PET-OMAD-S (machine-learned potential) gives cubic MgLu3O (Pm-3m) ((111) in-plane biaxial strain of +2%) a lowest optical phonon at the zone centre (negative if imaginary) of 89.22 cm⁻¹.